Computed values

r2SCAN + SOC predicts that rhombohedral InCdSbS (space group #160) (remark: The undoped crystal's own electrons and holes change the coefficient by 10 μV/K or more up to 10¹⁹ per cm³ at 300 K, up to 10¹⁹ at 600 K and up to 10²⁰ at 900 K, and the second set's often at heavier doping and lower temperature too. Those values hang on the gap, and on giving electrons and holes the same relaxation time. r2SCAN usually makes a gap too narrow. HSE06 gives these bands a gap of 0.04 eV) has an undoped thermopower at 300 K with ∇T along a of 79 μV/K, an undoped thermopower at 600 K with ∇T along a of 65 μV/K, an undoped thermopower at 900 K with ∇T along a of 51 μV/K, a c-axis Seebeck coefficient αc (undoped, T = 300 K) of -95 μV/K, a c-axis Seebeck coefficient αc (undoped, T = 600 K) of -143 μV/K and a c-axis Seebeck coefficient αc (undoped, T = 900 K) of -158 μV/K.
HSE06 + SOC predicts that monoclinic Rh2BaSi9 (space group #15) has a Seebeck coefficient at zero doping and T = 300 K of 219 μV/K, a Seebeck coefficient at zero doping and T = 600 K of 127 μV/K and a Seebeck coefficient at zero doping and T = 900 K of 79 μV/K.
r2SCAN + SOC predicts that tetragonal UK2O4 (space group #139) has a Seebeck coefficient at zero doping and T = 900 K of 707 μV/K.
r2SCAN + SOC gives rhombohedral Ag3YSe3 (space group #148) (remark: The undoped crystal's own electrons and holes change the coefficient by 10 μV/K or more up to 10¹⁸ per cm³ at 900 K, and the second set's often at heavier doping and lower temperature too. Those values hang on the gap, and on giving electrons and holes the same relaxation time. r2SCAN usually makes a gap too narrow. HSE06 gives these bands a gap of 1.49 eV) a Seebeck coefficient at zero doping and T = 600 K of -587 μV/K and a Seebeck coefficient at zero doping and T = 900 K of -402 μV/K.